Calculated properties

Compound, Space group, Case, Theory, Remark, Result
"clean strained Si(001)-(2×1), ε_∥ = +1.5%", -, "reaction SiH2Cl2(g) → SiHCl2* + H* (dissociative adsorption) at the two atoms of one dimer (bare Si and bare Si), 2.44 nm² surface cell", HSE06-D3(BJ)//r²SCAN+rVV10, not checked against measurements, E_ads of the unreacted molecule (negative = bound) -0.69 eV
tetragonal ordered In0.5Al0.5P, P-4m2, Si at the In position, HSE06 hybrid DFT, a less sure level; may be too deep; this method missed its lab check, (0/+) donor level above the valence band 2.18 eV; (0/+) donor level below the conduction band 0.09 eV
CuAu-I ordered In0.5Ga0.5As, -, "Cr at the Ga position, N↑ − N↓ equivalent to 3 μB at q = 0 and 4 μB at q = -1", HSE06 hybrid DFT, -, (−/0) acceptor level above the valence band 0.39 eV; (−/0) acceptor level below the conduction band 0.24 eV
reaction SiCH3* + H* → CH4* + Si* on Ni/Si-terminated NiSi(010) (axes b < a < c), -, -, harmonic transition-state theory on RPBE//rev-vdW-DF2, -, "lg(k_f/s⁻¹) at 200 °C, site-normalised, unit coverages -7.9; lg(k_f/s⁻¹) at 300 °C, site-normalised, unit coverages -4.3; lg(k_f/s⁻¹) at 400 °C, site-normalised, unit coverages -1.7; log10 of the reverse rate constant in s⁻¹ at 300 °C, per site at unit coverages -2.4"
non-crystalline In–Ga–Zn oxide with [In]:[Ga]:[Zn] = 1:2:1, -, "Zn atom (bonded to 4 O; 3.67 Å from the defect) at interstitial H (charge -1; as a hydroxyl; nearest metals Ga at 2.4 Å, Ga at 2.5 Å, In at 3.1 Å, Ga at 3.3 Å and Ga at 3.3 Å)", LAK on r²SCAN geometries, "such values missed their lab check; a learned potential made the glass; metals trap two of the electrons, and in HSE06 such forms are almost never as stable as charge +1; includes a lasting rearrangement of the glass", ⁶⁷Zn quadrupole coupling constant (C_Q) 23.2 MHz
cubic scandium oxide, Ia-3, "Ru interstitial, each chemical potential set to the energy per atom of the pure element", r²SCAN with HSE06 band edges, a lower state may be missing; not checked against measurements, formation energy for E_F in the middle of the band gap 3.48 eV; equilibrium charge state for a mid-gap Fermi level 2 e
CH3OH* → CH2OH* + H* on EtCp-precovered Ir(111) (1.9 EtCp/nm²), -, surface cell area 1.61 nm², rev-vdW-DF2, not checked against measurements, reaction energy with each species adsorbed separately -0.02 eV
intermediate structure in the gas-phase conversion of Ru(CH2CHCH2)2 and Si2H6 into Ru(CH2CHCH2)2(SiH3)2 by oxidative addition, -, "singlet state, old and new bonds both present", r²SCAN-D4//ωB97X-D3(BJ), not checked against measurements, "H_rel (298 K, separated reactants as zero) -182.7 kJ/mol"
the transition state of the gas-phase ligand exchange WO2Cl2 + Ga(CH3)3 → WO2(CH3)Cl + Ga(CH3)2Cl, -, singlet path, ωB97X-D3(BJ), -, distance between the Ga and Cl atoms of the bond being made 3.78 Å; BO_Mayer(Ga–Cl) of the forming bond 0.00
monoclinic (P21/c) ZrO2 with La on 3.12% of the cation sites and V on 3.12% of the cation sites, -, "stress-free, one quasi-random Zr30LaVO64 cell", r²SCAN+rVV10, -, mean Bader net atomic charge on lanthanum 2.14 e; mean Bader net atomic charge on zirconium 2.68 e; mean Bader net atomic charge on vanadium 2.36 e; mean Bader net atomic charge on oxygen -1.33 e
free monolayer of h-BN, -, "one impact of a neutral 25 eV Ar atom, incident along the normal, on a line that passes 0.71 Å from B at the top and 0.73 Å from N at the top, slab at 0 K, depths below the host's highest atom, negative above it", r²SCAN molecular dynamics, "one trajectory, not a mean", projectile nearest-neighbour distance after 1.2 fs 3.49 Å; projectile nearest-neighbour distance after 7.1 fs 2.86 Å; projectile nearest-neighbour distance after 13 fs 2.25 Å; projectile nearest-neighbour distance after 20.4 fs 1.66 Å; projectile nearest-neighbour distance after 24.6 fs 1.49 Å; projectile nearest-neighbour distance after 42.6 fs 2.33 Å
cubic ordered Mg0.25Zn0.75Se, P-43m, "Ag at the Zn position, ordered alloy, chemical potentials referenced to the elemental phases", r²SCAN with HSE06 band edges, not checked against measurements, formation energy for E_F in the middle of the band gap 1.80 eV; equilibrium charge state for a mid-gap Fermi level -1 e
interstitial C near the interface of nitrided SiO2 on the polar faces of 4H-SiC, -, "1.8 Å into the amorphous SiO2 from interface 1, the Si face, (0001), of 4H-SiC against nitrided SiO2, bonded to 1 C + 1 H at charge +2, bonded to 1 C + 2 Si at charge -2", HISS, one site in one model; one charge is only metastable; the defect moves or rebonds away from this site; the same calculation in HSE06 missed its lab check, defect level (0/-1) above E_V of 4H-SiC 3.69 eV
gas-phase dissociative electron attachment e⁻ + HfCl3(OEt) → HfCl2(OEt) + Cl⁻, -, -, CCSD(T)//ωB97X-D3(BJ), not checked against measurements, thermodynamic threshold energy at 0 K 1.75 eV
"ideal, defect-free fcc Cu", -, "tension normal to (321) at 0 K, lateral lattice fixed, no shear, smallest cell so no slip is possible, tensile stress positive", RPBE, -, tensile stress at 0% strain 0.4 GPa; tensile stress at 3% strain 5.4 GPa; tensile stress at 6% strain 9.1 GPa; tensile stress at 9% strain 11.9 GPa; tensile stress at 12% strain 14.0 GPa; tensile stress at 15% strain 15.3 GPa
SiH3N(CH3)2 on Si-terminated C54 TiSi2(111) with 8.8 preadsorbed Si atoms per nm², -, surface cell area 1.36 nm², rev-vdW-DF2, this method missed its lab check on clean surfaces, adsorption energy E_ads (negative = bound) -0.88 eV
"Ga_As point defect close to the Al2O3/GaAs(001) interface, As-terminated on the GaAs side", -, "1.5 Å into the GaAs from interface 2, the lower As-terminated (001) face of GaAs against Al2O3, at a site bonded to 1 Al + 1 As + 2 Ga", TASK, one site in one model; includes a wider rearrangement of the stack; the same calculation in HSE06 missed its lab check, effective correlation energy U_eff at charge state -1 0.55 eV
amorphous indium zinc oxide with an atomic In:Zn ratio of 1:2, -, "O atom (bonded to 1 In and 3 Zn; 3.24 Å from the defect) at an O vacancy (charge +2; the missing O was bonded to 1 In and 3 Zn; nearest metals Zn at 1.8 Å, In at 2.5 Å, Zn at 2.5 Å, Zn at 2.6 Å and In at 3.3 Å)", LAK on r²SCAN geometries, such values missed their lab check; a learned potential made the glass; includes a lasting rearrangement of the glass, electric quadrupole coupling constant C_Q of the O-17 nucleus 2.98 MHz
amorphous InGaZnO4 of low density (5.24 g/cm³), -, "O atom (bonded to 2 In and 1 Ga; 3.81 Å from the defect) at an O vacancy with one H 2.3 Å away (charge +1; as H on metal; the missing O was bonded to 1 In, 1 Ga and 1 Zn; the metals nearest to the vacant site are In at 2.1 Å, Zn at 2.4 Å, Ga at 3.3 Å, In at 3.5 Å and Zn at 3.7 Å)", HSE06 on r²SCAN geometries, such values missed their lab check; a learned potential made the glass; includes a lasting rearrangement of the glass, electric quadrupole coupling constant C_Q of the O-17 nucleus 4.66 MHz
4H-SiC, P63mc, "Ge on Si's site next to Mg on Si's site, on the hexagonal site of Si and the quasi-cubic site of Si, net spin 1 μB at charge -1 and 0 μB at charge -2", HSE06 hybrid DFT, the pair isn't bound at some charges, mass-weighted displacement ΔQ between charge states -1 and -2 0.82 amu^½ Å; largest atomic displacement between the -1 and -2 charge states 0.07 Å
bare Ni(111) surface, -, "ordered monolayer of the thiol C11H24OS (R-SH → RS* + ½ H2, R = 11-hydroxyundecyl), surface density 5.5 molecules per nm², 2 in each cell", optB88-vdW on rev-vdW-DF2 geometries, not checked against measurements, reaction energy per molecule relative to the uncoated surface and gas-phase molecules (negative = favorable) -2.97 eV
reaction Rh(EtCp)(chd)* → Rh(EtCp)* + chd* on Rh(211) precovered with 1.1 (EtCp) per nm², -, "1.78 nm² cell, chd: 1,3-cyclohexadiene", optB88-vdW//rev-vdW-DF2, the same calculation in rev-vdW-DF2 missed its lab check on clean surfaces' barriers; DFT didn't follow the whole path, "TS energy vs. gas-phase reactant -3.05 eV; TS energy shift, covered minus clean surface, gas-referenced 0.45 eV"
non-crystalline In–Ga–Zn oxide with [In]:[Ga]:[Zn] = 2:1:1, -, "O atom (neighbours In at 2.04 Å (which has 4 O), Zn at 2.07 Å (4 O), In at 2.10 Å (6 O), In at 2.11 Å (6 O)), melt-quench model no. 7, without defects, 1 eV smearing, energy calibration from the experimental ZnO peak position", r²SCAN with a full core hole, such values missed their lab check; a learned potential made the glass, O K-edge onset energy (σ = 0.25 Mb) 531.68 eV; centroid energy of the O K-edge absorption spectrum between 528 and 548 eV 538.68 eV; energy position of peak 1 of 3 in the O K-edge X-ray absorption near-edge structure 533.2 eV; O K-edge XAS peak position (peak 2 of 3) 536.6 eV; O K-edge XANES peak position (peak 3 of 3) 545.1 eV
polar orthorhombic (Pca21) ZrO2, -, "(011) film, biaxial strain ε = +3%, uniform switching, oxygen passing through the cation planes via the Pbcm structure", r2SCAN meta-GGA, the same calculation in r2SCAN+rVV10 missed its lab check; real films switch at far lower fields, "intrinsic coercive field from the maximum slope of the switching path, forward 13.3 MV/cm; intrinsic switching field from the maximum slope of the energy path, backward 13.3 MV/cm"
the transition state of the gas-phase reaction MoO2(acac)2 + cyclo[NHSiH2NHSiH2] → MoO2(cyclo[NSiH2NHSiH2])(acac) + Hacac, -, "singlet path; second reactant: a molecular model of a silazane ring of two Si; surface modeled: silicon nitride; Hacac: acetylacetone (enol), acac: acetylacetonate", ωB97X-V, -, absolute value of the imaginary frequency 1014 cm^-1; Hirshfeld charge of the first reactant fragment 0.01 e
amorphous gallium zinc oxide with an atomic Ga:Zn ratio of 2:1, -, "O atom (of a hydroxyl; neighbours Zn at 2.02 Å (which has 4 O), Zn at 2.11 Å (5 O), Ga at 2.23 Å (4 O); H at 0.967 Å; 0.97 Å from the defect) at interstitial H (charge -1; as a hydroxyl; nearest metals Ga at 2.5 Å, Zn at 2.5 Å, Zn at 2.5 Å, Ga at 3.0 Å and Ga at 3.0 Å)", LAK on r²SCAN geometries, such values missed their lab check; a learned potential made the glass; metals trap two of the electrons; includes a lasting rearrangement of the glass, electric quadrupole coupling constant C_Q of the O-17 nucleus -7.32 MHz; η (EFG) 0.51
silicon vacancy (V_Si) in the vicinity of the Si(001)-Al2O3 interface, -, "8.6 Å into the Si from interface 2, the lower (001) face of Si against Al2O3, at a site bonded to 4 Si", TASK, one site in one model; one charge is only metastable; a nearby site is lower; a lower state of another sort isn't counted; not converged with the cell's size; the same calculation in HSE06 missed its lab check, thermodynamic charge-state transition energy (-2/-3) from the top of the silicon valence band 1.40 eV
amorphous LaAlO3, -, "reaction La-O + CH3OH → La-OCH3 + H-O of one molecule with one La-O bond, at one 2.79 Å bond picked for a low transition state, with the attacked La bonded to 6 O, and the leaving O to 4 La at angles of 87°, 127° and 130° to the bond", r²SCAN+rVV10, this method missed its lab check on reaction energies; a learned potential made the glass; other bonds change too; the search is unsure in glasses with a metal; the molecule falls apart with no barrier; the attacked bond doesn't fully break, "ΔG_r (T = 25 °C, p_i = 1 bar for every gas) -0.39 eV; ΔG_r (T = 400 °C, p_i = 1 bar for every gas) 0.37 eV; ΔG_r (T = 900 °C, p_i = 1 bar for every gas) 1.34 eV"
a-Mo48Si12N40, -, rapidly cooled from the liquid state, DFT (PBEsol), a learned potential made the glass, DOS at E_F 0.47 states/(eV atom)
reaction Ru(EtCp)(dmpd)* + O* → Ru(CH3C(CH)CHC(CH2)CH3)(EtCp)* + OH* on Ru(10-15) precovered with 5.9 O per nm², -, "1.69 nm² cell, dmpd: 2,4-dimethylpentadienyl", RPBE//rev-vdW-DF2, "the barrier may be far too high, as the path may not begin at the reactant's lowest pose; the layer rearranges into a higher form than its reference, and a lower one may exist; the search may have missed a lower arrangement of the layer; the clean surface's cell may differ in width; it binds differently on the clean surface", "TS energy shift, covered minus clean surface, gas-referenced 3.97 eV"
gaseous SnCl4(NHMe2), -, name: tetrachloro(dimethylamine)tin, G0W0@ωB97X-D3(BJ)//ωB97X-D3(BJ), -, "vertical ionization energy from occupied level 1 (counted from the HOMO, degenerate levels as one) 11.0 eV"
Ge-O bond-breaking step in the wet etch of GeF3-OSi(OH)3 (cluster model of Ge silicate) by aqueous HF with H3O⁺, -, "explicit solvation +3 H2O, 1 M etchant, components pre-bound, second alternative to the lowest path located, associative (addition first)", r²SCAN-D4/SMD//B3LYP-D4, "this method missed its lab check; rough, as a constrained structure stands in for a saddle", Δ‡G at 25 °C (greatest increase from the reactants or any preceding local minimum) 37.8 kJ/mol